Calculated properties

[r²SCAN] orthorhombic V-Fe compound VFe4(015) surface (Fmmm): work function = 3.73 eV
[r2SCAN+rVV10] orthorhombic titanium boride Ti5B6(010) surface (Cmmm): surface energy = 2.43 J/m2
[r²SCAN] trigonal strontium niobium oxide Sr5Nb4O15 (P-3c1): depth of the self-trapped electron's level = 0.98 eV, electron self-trapping energy = 0.28 eV
[B3LYP] tetragonal TlAg16Al8B7S32 (I-4): magnetic moment = 0.00 μB/atom
[r²SCAN] CuPdS2 (Pmna): volume = 18.4 Å³/atom
[r²SCAN] orthorhombic La-Pd-Cd compound La2Pd3Cd(111) surface (Pnma): work function = 2.85 eV
[r²SCAN] tetragonal titanium thallium oxide Ti6Tl2O (I4/mmm): formation energy = -0.69 eV/atom
[the study of a defect (r2SCAN+rVV10, against HSE06's band edges)] tetragonal copper magnesium tin telluride Cu2MgSnTe4 (I-42m), P_i center: defect's formation energy in mid-gap, under the growth that favours it = 2.38 eV, interstitial's formation energy in mid-gap, from its element = 2.19 eV
[r²SCAN] VNiSi (Pnma): magnetic moment = 0.00 μB/atom
[HSE] tetragonal potassium peroxochromate (I-42m): calculated least direct gap = 4.00 eV, density = 2.83 g/cm³, energy above competing phases = 201 meV/atom [measured: density 2.89 g/cm³ (tetragonal)]
[r²SCAN] hexagonal Ti-Zn-Ga compound Ti6ZnGa (P-6m2) (remark: the magnetic order is undecided): largest atomic moment = 0.23 μB, magnetisation = 0.07 T, size of the spin polarisation at Fermi level = 0.00 %
[r2SCAN+U, at the excited state's structure] monoclinic TlLaP2S6 (P2_1/c): depth of Ce³⁺'s 5d level below the conduction band = 0.61 eV
[r²SCAN] monoclinic Li-Cu-Sn compound LiCu47Sn16 (Cm): shear modulus = 46 GPa, Young's modulus = 122 GPa
[r2SCAN+rVV10] BaBiO2(NO3) (Cm): calculated band gap = 2.34 eV
[r2SCAN+rVV10] monoclinic La2WO4(TeO3)2 (C2/c): bulk modulus = 91 GPa
[r²SCAN] rhombohedral copper gallium phosphide Cu4GaP10 (R3m): shear modulus = 44 GPa, Young's modulus = 114 GPa
[r²SCAN] trigonal scandium molybdenum oxide Sc2MoO6 (P321), V_O^× center (remark: unsure): change of the net moment by a vacancy = 0.00 μB
[r2SCAN+rVV10] triclinic tantalum niobium telluride TaNbTe4 (P1): shear modulus = 26 GPa, Young's modulus = 64 GPa
[r2SCAN+U+rVV10] orthorhombic lanthanum vanadite: formation energy = -3.28 eV/atom
[r2SCAN+D4] orthorhombic Te2SO7 (Pmn2_1): bulk modulus = 36 GPa
[r²SCAN] stannite Ag2CdSnS4(001) surface (remark: may be polar): surface energy = 1.04 J/m2
[r²SCAN] orthorhombic uranium tetraaluminide(105) surface (Imma): surface energy = 1.40 J/m2
[r²SCAN] CuGePSe (R3m), (01-12) surface: surface energy = 0.51 J/m2
[r²SCAN] cubic barium strontium oxide BaSr3O4 (Pm-3m): bulk modulus = 88 GPa
[r2SCAN+rVV10] orthorhombic zinc beryllium sulfide ZnBe2S3 (Fdd2): magnetic moment = 0.00 μB/atom
[r2SCAN+rVV10] BaCuSb2 (Cmcm), (101) surface: work function = 3.71 eV
[r²SCAN] tetragonal Nd-Cu-Al compound NdCu4Al8(101) surface (I4/mmm): surface energy = 1.22 J/m2
[r²SCAN] orthorhombic lithium metasilicate (Cmc2_1): bulk modulus = 82 GPa
[r²SCAN] LaPtAl3 (I4mm): density = 6.75 g/cm³, energy above competing phases = -17 meV/atom, cohesive energy = 5.00 eV/atom, states at Fermi level = 0.48 per eV per atom
[r²SCAN] PbSn7 (P-43m), (111) surface: surface energy = 0.65 J/m2
[r²SCAN] cubic Zr-Zn-Ga compound Zr6ZnGa(221) surface (Pm-3): surface energy = 1.82 J/m2
[r2SCAN+rVV10] NbS3-I (P-1), (001) surface: surface energy = 0.17 J/m2